Calculated properties

DFT (PBEsol) gives Mg4ZnCd3S8 (space group P1) a formation energy per atom of -1.0 eV per atom.

DFT (PBEsol) predicts that barium copper gold phosphide (BaCuAuP4) (space group Fdd2) has a formation energy per atom of -0.4 eV per atom.

PET-MAD-S 1.6 (machine-learned potential) predicts that ordered MoReS2.5Te0.5Se (space group Pm) (remark: doubtful: it includes the strain energy of another functional's geometry) has a formation energy per atom of -0.5 eV per atom.

PET-OMat-S (machine-learned potential) predicts that Fe4Rh5Zn (space group P4/mmm) has a formation energy per atom of -0.1 eV per atom.